According to DFT (r2SCAN), Si on Hf's site near the interface of monoclinic HfO2(001) on amorphous SiO2 (3.9 Å into the monoclinic HfO2 from interface 1, at a site bonded to 7 O) (remark: one site in one model; includes a wider rearrangement of the stack; involves a charge at which the stack's own anions bond to each other; the same calculation in HSE06 missed its lab check) has an ε(+2/0) − E_VBM (monoclinic HfO2) of 0.77 eV.